r2SCAN meta-GGA gives magnesium interstitial at the 90° Shockley partial in elemental silicon (Fd-3m, cubic) (Burgers vector 1/6⟨112⟩, line along ⟨110⟩, glide plane (111), core structure: glide set, with the double-period reconstruction, one defect per 15.4 Å of line) (remark: this method missed its lab check) a binding energy to the dislocation (positive = attractive) at a Fermi level 0.07 eV above the VBM of 0.73 eV and a binding energy to the dislocation (positive = attractive) at a Fermi level 0.59 eV above the VBM of 1.05 eV.